1. niobium molybdenum germanide (NbMoGe4) in Pmc21: DFT-PBE average DOS within approximately ±0.4 eV of the Fermi level 0.373 states/eV per atom
2. HfTiVN3 in P3m1: DFT-r2SCAN average DOS within approximately ±0.4 eV of the Fermi level 0.499 states/eV per atom
3. Zr4CN3 in Pm-3m: DFT-PBE (remark: doubtful) average DOS within approximately ±0.4 eV of the Fermi level 0.297 states/eV per atom
4. Mo6InSe8 Chevrel phase: WC average DOS within approximately ±0.4 eV of the Fermi level 0.542 states/eV per atom